First-principles data

1. am-InGaZnO4, O atom (neighbours Ga at 1.86 Å (which has 5 O), Ga at 1.88 Å (4 O), In at 2.31 Å (4 O), In at 2.42 Å (6 O); 3.77 Å from the defect) at an O vacancy (charge 0; the missing O was bonded to 3 In and 1 Zn; nearest metals In at 1.7 Å, Zn at 1.7 Å, In at 2.3 Å, In at 2.6 Å and Ga at 3.6 Å), 1 eV broadening, energy scale calibrated to ZnO's measured peak: r²SCAN with half a core hole (remark: such values missed their lab check; a learned potential made the glass) onset of the O K-edge absorption (where the cross-section reaches 0.25 Mb) 532.36 eV, centroid of the O K-edge absorption (over 528 to 548 eV) 539.01 eV, peak energy of the O K-edge absorption (1st of 2 peaks) 534.8 eV, peak energy of the O K-edge absorption (2nd of 2 peaks) 540.0 eV